| Formula | Symmetry | Case | Functional | Remark | Result | observed |
|---|---|---|---|---|---|---|
| GeSiC2 | P3m1 | - | GLLB-SC | - | hole mass (harmonic mean over directions) 0.549 m_e | - |
| Cs2Al2SO3 | R-3m | +1.5% biaxial strain in the (0001) plane | DFT (LDA) | - | hole mass (harmonic mean over directions) 1.786 m_e | - |
| O7ScSi2Y | C2 | ε_biax = -0.75% in the (001) plane | DFT (LDA) | - | hole mass (harmonic mean over directions) 2.433 m_e | - |
| Li8O6Pb | R-3 | +1.6% [0001] uniaxial strain | WC | doubtful | hole mass (harmonic mean over directions) 1.537 m_e | - |
| In2GeHfO7 | Cm | - | DFT-PBE | doubtful | hole mass (harmonic mean over directions) 3.745 m_e | - |
| calcite CCaO3 | - | ε_biax = -0.8% in the (0001) plane | DFT-PBE | - | hole mass (harmonic mean over directions) 2.442 m_e | - |
| BiLi2NbO6 | R-3 | ε_biax = +1.5% in the (0001) plane | DFT-PBEsol | - | hole mass (harmonic mean over directions) 2.253 m_e | - |
| Al2GaInS6 | P-3m1 | - | DFT-PBEsol | - | hole mass (harmonic mean over directions) 0.317 m_e; shear modulus (Hill average) 30.90 GPa; Young's modulus (Hill average) 82.71 GPa; elastic constant C11 120.6 GPa; elastic constant C12 90.64 GPa | - |
| Li2TiSiO5 | P4/nmm | - | DFT-PBEsol | - | hole mass (harmonic mean over directions) 1.497 m_e | - |
| Mg3PSb | P3m1 | - | GLLB-SC | - | hole mass (harmonic mean over directions) 0.333 m_e | - |
| GeSi10Sn | Cm | ε_biax = -3% in the (100) plane, all other strains zero | GLLB-SC | - | hole mass (harmonic mean over directions) 0.229 m_e | - |
| Cl2CuLi | R-3m | external pressure of 12 GPa | PW91 | - | hole mass (harmonic mean over directions) 1.328 m_e | - |
| ordered Zr0.5Ti0.5O2 | P-4m2 | external pressure of 2.5 GPa | DFT-PBEsol | doubtful | hole mass (harmonic mean over directions) 1.528 m_e | - |
| Pb4SSe2Te | C2/m | -1% uniaxial strain along [010] | LDA (VWN) | doubtful: the gap is so narrow that the bands may be inverted | hole mass (harmonic mean over directions) 0.106 m_e | - |
| AgAu3O2 | R-3m | ε_biax = -1.5% in the (0001) plane | TPSS | - | hole mass (harmonic mean over directions) 0.344 m_e; energy relative to the unstrained cell 1.738 meV/atom; mean in-plane stress, positive in tension -1.049 GPa | - |
| wurtzite CSi | - | -1% [0001] uniaxial strain | DFT-PBEsol | - | hole mass (harmonic mean over directions) 0.619 m_e; energy relative to the unstrained cell 1.770 meV/atom; uniaxial stress, positive in tension -5.421 GPa | unstrained CSi (4H, P63mc): hole mass 1 m_e (density-of-states) |